NbTa2Te6 (C2/m) was studied in r2SCAN+rVV10, where its out-of-plane distance between a layer's outermost nuclei equals 3.96 angstrom, its bulk layer spacing d equals 6.99 angstrom and its nearest atom-pair distance across the interlayer gap equals 3.79 angstrom.
Sr2O3H2 (P-3m1) was studied in r2SCAN+rVV10, where its out-of-plane distance between a layer's outermost nuclei equals 7.30 angstrom, its layer strain upon isolation from the bulk equals 0.4 %, its bulk layer spacing d equals 8.26 angstrom and its nearest atom-pair distance across the interlayer gap equals 2.34 angstrom.
Within r2SCAN+rVV10, C22H22CoN4O6 (P-1) is found to have an out-of-plane distance between a layer's outermost nuclei of 4.77 angstrom, a bulk layer spacing d of 4.70 angstrom and a nearest atom-pair distance across the interlayer gap of 1.84 angstrom.
Within r2SCAN+rVV10, AlSiSe (R-3m) is found to have an out-of-plane distance between a layer's outermost nuclei of 7.87 angstrom, a layer strain upon isolation from the bulk of 0.0 %, a bulk layer spacing d of 11.22 angstrom and a nearest atom-pair distance across the interlayer gap of 4.01 angstrom.
Within r2SCAN+rVV10, Ba7SrAu3 (P3m1) is found to have an out-of-plane distance between a layer's outermost nuclei of 3.50 angstrom, a layer strain upon isolation from the bulk of 1.7 %, a bulk layer spacing d of 7.49 angstrom and a nearest atom-pair distance across the interlayer gap of 4.69 angstrom.
WO8P2 (C2/m) was studied in r2SCAN+rVV10, where its out-of-plane distance between a layer's outermost nuclei equals 7.91 angstrom, its bulk layer spacing d equals 7.51 angstrom and its nearest atom-pair distance across the interlayer gap equals 2.92 angstrom.
Within r2SCAN+rVV10, IrPbAg2Br8 (P2/m) is found to have an out-of-plane distance between a layer's outermost nuclei of 3.31 angstrom, a bulk layer spacing d of 5.92 angstrom and a nearest atom-pair distance across the interlayer gap of 3.72 angstrom.
Within r2SCAN+rVV10, VOF3 (Cmc21) is found to have an out-of-plane distance between a layer's outermost nuclei of 3.32 angstrom, a bulk layer spacing d of 3.93 angstrom and a nearest atom-pair distance across the interlayer gap of 2.83 angstrom.
Within r2SCAN+rVV10, CdClF (R-3m) is found to have an out-of-plane distance between a layer's outermost nuclei of 5.94 angstrom, a layer strain upon isolation from the bulk of -0.2 %, a bulk layer spacing d of 8.85 angstrom and a nearest atom-pair distance across the interlayer gap of 3.68 angstrom.
PO2 (P21/m) was studied in r2SCAN+rVV10, where its out-of-plane distance between a layer's outermost nuclei equals 2.73 angstrom, its bulk layer spacing d equals 5.03 angstrom and its nearest atom-pair distance across the interlayer gap equals 3.12 angstrom.